Simulation summary

AlAs3Ga2 (space group I-4m2), +2% (001) biaxial strain, out-of-plane dimension fixed | HSE | calculated smallest direct gap: 1.381 eV